rhombohedral ordered KCl0.8I0.2 in R-3m, #166 / vdW-DF-cx / Debye temperature from elastic constants: 203.3 K